Task: estimate the rev-vdW-DF2 result for monoclinic SnSi₂O₆ (C2) (uniaxially strained by -2% along [001]).
Answer: hole conductivity effective mass (directional harmonic mean) 2.608 m0, E(ε) − E(0) 1.047 meV per atom and uniaxial stress (+ tensile, − compressive) -1.382 GPa